Calculated properties

[transition-state theory on HSE06-D3(BJ)//r²SCAN+rVV10] methylated a-SiO₂ (SiOCH model) with 2.8 Si-CH₃ and 1.4 OH per nm², reaction O-[C5H13O2Si]* + MoO2Cl2 → O-MoO2Cl* + [C5H13O2Si]Cl at a full inhibitor layer of trimethoxy(propyl)silane (bound by Si(nPr)(OMe)3 + H* → SiC5H13O2* + CH4O; 0.7 per nm²), surface cell area 1.45 nm², p = 10 Pa (remark: not checked against measurements; one patch of a glass that a learned potential made; the slab may have a lower form; with estimated vibrations): log10(net TOF / s⁻¹) at 250 °C, without competing reactions = -9.4, log10(net TOF / s⁻¹) at 400 °C, without competing reactions = -7.4, log10(net TOF / s⁻¹) at 550 °C, without competing reactions = -6.0